Crystal, System, Method, Br 4p share of the orbital emptied by vertical ionization [%], Root-mean-square radius of the orbital emptied by vertical ionization [Å]
gaseous BHBr2, name: dibromoborane, ωB97M-V//ωB97X-D3(BJ), 97, 1.9